[DFT-PBEsol] BaSrTi2O6 [No. 25], uniaxial strain ∥ [100]: +1.5%: cell length a = 3.992 Å, unit cell dimension b = 7.837 Å, lattice constant c = 3.956 Å, crystallographic density Dx = 5.591 g cm⁻³, mean NN distance = 2.086 Å, minimum first-shell coordination distance d_min of Ba = 2.778 Å
[DFT-r2SCAN] Mg2GeSnO6 [No. 9], biaxially strained by +1.5% in the (100) plane: cell length a = 10.85 Å, unit cell dimension b = 9.242 Å, lattice constant c = 5.633 Å, crystallographic density Dx = 4.306 g cm⁻³, mean NN distance = 1.872 Å, minimum first-shell coordination distance d_min of Ge = 1.743 Å
[DFT-r2SCAN] In2Ga2PAs3 [No. 160]: cell length a = 4.127 Å, lattice constant c = 40.57 Å, crystallographic density Dx = 5.201 g cm⁻³, mean NN distance = 2.493 Å
[DFT-r2SCAN] Ga4AsSb3 [No. 25]: cell length a = 4.257 Å, unit cell dimension b = 8.525 Å, lattice constant c = 6.003 Å, crystallographic density Dx = 5.481 g cm⁻³, mean NN distance = 2.561 Å
[DFT (LDA)] GeSi3O8 [C2], -1% biaxial strain in the (100) plane: cell length a = 6.955 Å, unit cell dimension b = 6.869 Å, lattice constant c = 6.754 Å, crystallographic density Dx = 2.932 g cm⁻³, mean NN distance = 1.623 Å, minimum first-shell coordination distance d_min of Si = 1.609 Å
[DFT (LDA)] Sc3In2Ga3 [No. 187]: cell length a = 6.309 Å, lattice constant c = 4.580 Å, crystallographic density Dx = 6.035 g cm⁻³, mean NN distance = 2.869 Å, minimum first-shell coordination distance d_min of In = 2.944 Å, distance from In to its farthest first-shell neighbor = 3.161 Å
[DFT-r2SCAN] Pb2ZrTiO6 [Fm-3m], at 2.5 GPa: cell length a = 8.057 Å, crystallographic density Dx = 8.248 g cm⁻³, mean NN distance = 2.145 Å, minimum first-shell coordination distance d_min of Pb = 2.849 Å, distance from Pb to its farthest first-shell neighbor = 2.849 Å, ΔV/V = -1.330 %
[DFT-PBEsol] Ga2NP [P3m1]: cell length a = 3.503 Å, lattice constant c = 5.844 Å, crystallographic density Dx = 4.930 g cm⁻³, mean NN distance = 2.065 Å